Computed values

When cubic YH3 (space group Fm-3m, No. 225) is calculated with PBEsol, the lattice constant a is 5.101 Å, the density is 4.600 g/cm³, the mean distance to the nearest neighbour is 2.209 Å, the shortest distance from H to its first shell of neighbours is 2.209 Å and the longest distance from H to its first shell of neighbours is 2.209 Å. Experiment gives it a = 5.28 Å (fcc, high-pressure phase, extrapolated to ambient pressure, X-ray diffraction). Experiment gives YH3 (hexagonal, P-3c1) a density of 3.946 g/cm³.

When Be2NiInAl2 (space group Pm) (at 12 GPa) is calculated with PET-MAD-S 1.6 (machine-learned potential), the volume is 13.2 Å³ per atom.

When tetragonal AlGaMn2Ge2 (space group P4mm, No. 99) (-2.4% biaxial strain in the (110) plane) is calculated with LDA (VWN), the calculated band gap is 0.00 eV.

We ran PBE on Ta2NbVC3 (space group R3m) (at 10 GPa) and found that its calculated band gap is 0.00 eV.

When Cu (space group Fm-3m) is calculated with rVV10 (remark: doubtful), the longitudinal speed of sound in a polycrystal is 4.871 km/s, the transverse speed of sound in a polycrystal is 2.381 km/s and the elastic Debye temperature is 346.7 K. When it is measured, the longitudinal speed of sound is 4760 m/s, or 4.76 km/s (298 K, annealed), the transverse speed of sound is 2.27 km/s (approximate) and the Debye temperature is 343 K (low-temperature value).

We ran MACE-MPA-0 (machine-learned potential) on B2 MgLu and found that its bulk modulus is 47 GPa.

When a freestanding sheet of PtTe2 is calculated with PBE, the mean in-plane Young's modulus of the sheet is 60.24 N/m.

We ran SCAN on trigonal Ru3SiGe4 (space group P3m1, No. 156) (-1.5% biaxial strain in the (0001) plane) and found that its density of states within about 0.2 eV of the Fermi level is 0.684 states/eV per atom.

When tetragonal Hf2SrBaO6 (space group P4/mmm, No. 123) is calculated with PBE0@PBE, the calculated band gap is 6.16 eV.

When fcc Ni is calculated with PBE, the net magnetic moment is 0.63 μB per atom. Experiment gives Ni (Fm-3m) a saturation moment per atom of 0.6 μB (fcc).

When orthorhombic Nb2ZrHfN4 (space group Pmm2, No. 25) (-2% biaxial strain in the (001) plane) is calculated with PET-OMat-S (machine-learned potential), the volume is 11.1 Å³ per atom.

We ran PBEsol on rhombohedral GaAuTe2 (space group R-3m, No. 166) and found that its volume is 23.6 Å³ per atom.